{"formula": "isolated slab with 8 metal-atom layers built from bulk non-polar Pbcn HfO₂ in the (101) orientation", "case": "indexing cell 4.9 Å × 5.7 Å × 5.2 Å, H₂O uptake of 3 per 41 Å² per side", "xc": "r2SCAN on r2SCAN+rVV10 geometries", "remark": "not checked against measurements; sensitive to the arrangement of H", "magnitude of the vacuum-level step across the film [eV]": 0.00}
{"formula": "isolated slab with 2 metal-atom layers built from bulk P42/nmc ZrO₂ in the (101) orientation", "case": "indexing cell 3.6 Å × 3.6 Å × 5.2 Å, H₂O uptake of 4 per 45 Å² per side", "xc": "PBEsol on r2SCAN+rVV10 geometries", "remark": "not checked against measurements; sensitive to the arrangement of H", "magnitude of the vacuum-level step across the film [eV]": 0.00}
{"formula": "slab model of the monoclinic Hf₀.₅Zr₀.₅O₂ (001) surface (P21/c, free-standing, 6 cation layers)", "case": "alternating Hf and Zr planes, 1 HF adsorbed per 27 Å² cell on each surface", "xc": "PBEsol on r2SCAN+rVV10 geometries", "remark": "not checked against measurements; sensitive to the arrangement of H", "magnitude of the vacuum-level step across the film [eV]": 0.10}